Simulation summary

## the aqueous reaction HF + [SiH2(BH3)(SiH2OH)]⁻ → SiH2F(OH) + [SiH3(BH3)]⁻, undissociated molecules at 1 mol/L in pure water, no explicit solvent
DLPNO-CCSD(T)/CBS//B3LYP-D4 plus ωB97M-V/SMD solvation results
remark: ωB97M-V favors borates' fluorination far too much, to judge by measurements; the continuum hydrates HF too weakly; continuum solvation is poor at so high a charge
Gibbs free energy change for the reaction at 25 °C: -143.4 kJ/mol